monoclinic Cs3RbAu2P2 (Pm), under biaxial strain of +3% in the (001) plane
functional: r²SCAN
unit cell dimension a: 6.691 angstrom
b: 6.846 angstrom
cell length c: 6.532 angstrom
crystallographic density D_x: 5.564 g/cm3
average nearest-neighbor distance ⟨d_NN⟩: 3.004 angstrom
shortest P nearest-neighbour distance: 2.398 angstrom

orthorhombic Cu2GeSe3
functional: r²SCAN
unit cell dimension a: 3.987 angstrom
b: 11.72 angstrom
cell length c: 5.538 angstrom
crystallographic density D_x: 5.602 g/cm3
average nearest-neighbor distance ⟨d_NN⟩: 2.386 angstrom
shortest distance between copper and a neighbouring atom: 2.387 angstrom
expt.: a = 5.55 Å (on the paper's own axes), density = 5.57 g/cm³

rhombohedral Ga2PbBr6 (R3), under biaxial strain of -3% in the (0001) plane
functional: HSE06+D3
unit cell dimension a: 6.787 angstrom
cell length c: 22.96 angstrom
crystallographic density D_x: 4.492 g/cm3
average nearest-neighbor distance ⟨d_NN⟩: 2.464 angstrom
shortest Pb nearest-neighbour distance: 3.068 angstrom
longest center-to-vertex distance in the Pb coordination polyhedron: 3.069 angstrom

Ge3SiO8 (C2/m)
functional: r²SCAN
unit cell dimension a: 8.690 angstrom
b: 5.656 angstrom
cell length c: 4.365 angstrom
crystallographic density D_x: 5.789 g/cm3
average nearest-neighbor distance ⟨d_NN⟩: 1.823 angstrom
angle β between the conventional lattice vectors a and c: 90.18 degrees